## Si2H6 adsorbed on Si-terminated CoSi2(111) precovered with 4.0 (Cp) per nm², 1.49 nm² cell
rev-vdW-DF2 results
remark: the layer has a lower arrangement that the search missed
d$_{max}$(Si-H) within the adsorbate: 1.50 Å
Si-Si bond length of the adsorbed species: 2.35 Å

## [CH3][N]1[SiH2]2[N]([CH3])[C]12[CH3] adsorbed on Ni/Si-terminated NiSi(010) (axes b < a < c)
rev-vdW-DF2 results
remark: a bond is so stretched that an adsorbate may be little more than its pieces; some starts fell apart, so it may be short-lived
d$_{max}$(Si-H) within the adsorbate: 1.76 Å
C-C bond length of the adsorbed species: 1.52 Å

## Si$_2$H$_6$ on Si-terminated Mo$_3$Si(110) with 8.9 Cl atoms per nm² preadsorbed, periodic surface cell of 1.35 square nanometres
rev-vdW-DF2 results
remark: an adsorbed state may be short-lived
d$_{max}$(Si-H) within the adsorbate: 1.50 Å
Si-Si bond length of the adsorbed species: 2.34 Å